First-principles data

interstitial Nb atom in amorphous hydrogenated silicon carbonitride, a-SiCN:H, containing 39 at.% H, charge state +2, ground-state site in each structural model, averaged over models
functional: r2SCAN
remark: this method missed its lab check; the glass is a bond-switching model
nearest-neighbour distance from Nb: 1.81 Å